DFT results

Task: estimate the HSE06+rVV10 on r2SCAN+rVV10 geometries result for single Y atom on freestanding 1T-HfSe₂ monolayer with one Se vacancy in the top Se layer (remark: the same calculation in r2SCAN+rVV10 missed its lab check; may not be converged).
Answer: energy relative to the free atom (at the transition state for passing through) -2.15 eV and energy relative to an adatom on the pristine sheet (at the transition state for passing through) 1.99 eV

Task: estimate the HISS result for hafnium-site magnesium in monoclinic hafnium dioxide (net spin 2 μB at charge +2 and 1 μB at charge +1) (remark: the same atoms are lower as another defect; the host itself traps this carrier about as well; this method missed its lab check).
Answer: transition level above valence band (+2/+1) 0.65 eV and transition level below conduction band (+2/+1) 5.93 eV

Task: estimate the PBEsol on r2SCAN geometries result for vacancy-assisted yttrium migration in orthorhombic nickel monosilicide in Pnma (on Ni's site, paired with a vacancy of Ni, axes b < a < c) (remark: not checked against measurements; the host rearranges differently round the pair and the lone vacancy).
Answer: solute-vacancy binding energy (positive if they attract) 1.81 eV

Task: estimate the HSE06 on r2SCAN geometries result for an In atom (neighbours O at 2.09, 2.11, 2.12 and 2.22 Å; nearest metal Ga at 3.08 Å; 1.76 Å from the defect) at an O vacancy (charge +1; the missing O was bonded to 1 In and 2 Ga; nearest metals In at 1.8 Å, Ga at 1.8 Å, Ga at 2.8 Å, Ga at 3.2 Å and Zn at 3.6 Å) in a-InGaZnO₄ (low density, 4.75 g/cc) (remark: a learned potential made the glass; this form is never the stable one in HSE06).
Answer: net s spin on the atom (in its PAW sphere) 0.054 electrons, net p spin on the atom (in its PAW sphere) 0.041 electrons and net d spin on the atom (in its PAW sphere) 0.012 electrons

Task: estimate the r²SCAN result for an O atom (bonded to 3 Ga; 3.21 Å from the defect) at interstitial H (charge -1; as a hydroxyl; nearest metals Ga at 2.5 Å, Ga at 2.7 Å, In at 2.8 Å, In at 3.0 Å and Ga at 3.2 Å) in a-InGaZnO (In:Ga:Zn = 2:3:1) (remark: not checked against measurements; a learned potential made the glass; it may ionize in a larger cell; metals trap two of the electrons, and in HSE06 such forms are almost never as stable as charge +1; without the cell's charged background, about 0.2 eV higher per unit of positive charge; with the core hole its sign may differ).
Answer: initial-state O 1s binding-energy shift (relative to its element's mean in the defect-free film) 0.30 eV and initial-state O 1s binding-energy shift (relative to the same atom without the defect) -0.19 eV

Task: estimate the PBEsol result for polar orthorhombic (Pca21) ZrO2 with Ce on 6.25% of the cation sites ((111) film at -2% biaxial strain, one quasi-random Zr30Ce2O64 cell, uniform polarization reversal through the tetragonal structure) (remark: not checked against measurements).
Answer: switching barrier 29.8 meV per formula unit, energy of the reversed state relative to the start, with the dopants left in place 7.3 meV per formula unit and spontaneous polarization (half the charge switched along c) 55.1 μC/cm²

Task: estimate the transition-state theory on optB88-vdW//r2SCAN+rVV10 result for the reaction Hf(NO3)4 → HfN4O12* (with its ring open) at a full inhibitor layer of aniline (bound by aniline → C6H6N* + ½ H2; 5.4 per nm²), less one molecule per cell, on clean Cu(111) surface (1.48 nm² cell, gas at 10 Pa) (remark: not checked against measurements; from a constrained structure, not a true saddle; the top may be a constrained point on the way into the layer; with estimated vibrations).
Answer: Arrhenius activation energy of the reaction from the adsorbed state (250 °C) 2.01 eV, log10 of the rate constant of the reaction from the adsorbed state in s⁻¹ (250 °C) -6.0, log10 of the reverse rate constant in s⁻¹ (250 °C) -4.0 and log10 of the forward rate per site in s⁻¹, ignoring the reverse reaction (250 °C) -14.4

Task: estimate the rev-vdW-DF2 result for the bond scission of adsorbed SiFCH₃ that gives CH₃* and SiF* on Si-terminated MoSi₂(112) with the tetragonal crystal structure.
Answer: C-Si distance in the transition state (breaking bond) 2.12 Å, magnitude of the transition state's imaginary frequency (rigid slab) 175 cm-1, net Bader charge on the adsorbate in the transition state -0.29 e and zero-point correction to the forward barrier -0.05 eV

Task: estimate the RPBE on rescaled r2SCAN geometries result for a freestanding 1.84-nm-thick (111)-oriented thin film of cubic aluminium in Fm3̄m (8 atomic layers) (remark: this method missed its lab check on elements' work functions).
Answer: work function 4.02 eV

Q: What does PBEsol on r2SCAN geometries give for Mo migration by the interstitial mechanism in TiB2 in P6/mmm (remark: not checked against measurements)?
A: The migration barrier (within the (001) plane) is 1.14 eV, the migration barrier (in all three dimensions) is 2.06 eV, the energy of the true interstitial above the lowest form, where it takes a host atom's site is 0.38 eV and the migration barrier as a true interstitial, never resting on a host atom's site is 0.76 eV.

Task: estimate the r2SCAN on r2SCAN+rVV10 geometries result for the adsorbed product of the step HfCl3* → HfCl2* + Cl* (earlier: HfCl4 dissociates at its bond to Cl) on bare TiN(100) (coverage 0.86 per nm²) (remark: the product may have lower forms).
Answer: work function with the adsorbate 4.43 eV

Task: estimate the r²SCAN result for an O atom (bonded to 3 In and 1 Zn; 3.25 Å from the defect) at an O vacancy holding one H (charge +1; as H on metal; the missing O was bonded to 3 In and 1 Zn; nearest metals In at 1.9 Å, In at 2.5 Å, In at 2.5 Å, Zn at 2.6 Å and In at 3.3 Å) in a-InGaZnO (In:Ga:Zn = 5:1:3) (remark: such values missed their lab check; a learned potential made the glass; includes a lasting rearrangement of the glass; the sign means little, as η is near 1).
Answer: quadrupole coupling C_Q of ¹⁷O -1.99 MHz and field-gradient asymmetry η 0.91

Task: estimate the optB88-vdW//rev-vdW-DF2 result for the CHC(ads) layer on Mo₂N(001) (β phase, Mo/N-term.) (1.08 nm² cell) (remark: not checked against measurements).
Answer: mean formation energy per adsorbate (0.9 per nm², against CH4(g) and H2(g)) 2.12 eV, mean formation energy per adsorbate (1.9 per nm², against CH4(g) and H2(g)) 2.17 eV, mean formation energy per adsorbate (3.7 per nm², against CH4(g) and H2(g)) 2.16 eV, mean formation energy per adsorbate (5.6 per nm², against CH4(g) and H2(g)) 2.20 eV, mean formation energy per adsorbate (6.5 per nm², against CH4(g) and H2(g)) 2.50 eV and mean formation energy per adsorbate (7.4 per nm², against CH4(g) and H2(g)) 2.71 eV

Task: estimate the r2SCAN on HSE06 geometries result for indium-site manganese in bixbyite indium sesquioxide (charge 0, spin 2, on the In site with 6 O at a mean 2.19 Å, about C2 symmetry).
Answer: net spin on all the In atoms 0.04 electrons, net spin on all the Mn atoms 3.82 electrons and net spin on all the O atoms 0.14 electrons

Q: What does G₀W₀@r2SCAN + r2SCAN+rVV10 relaxation energies give for tungsten-site palladium in 2H-tungsten(IV) selenide in P6₃/mmc (remark: less sure for a partly filled d or f shell; a charge may not be stable; not converged with the cell's size; not checked against measurements)?
A: The transition level above valence band (-1/-2) is 1.49 eV.

Task: estimate the LDA on r2SCAN+rVV10 geometries result for a slab model of the monoclinic HfO₂ (1̄11) surface (P21/c, free-standing, 6 cation layers) (bare, doped with 2 La for Hf and 1 O vacancy per 44 Å² cell, dopants in the middle layers) (remark: not checked against measurements).
Answer: solution energy (taking up hexagonal La2O3 and giving off monoclinic HfO2) 0.920 eV per La and magnitude of the change on doping in the vacuum-level step 0.32 eV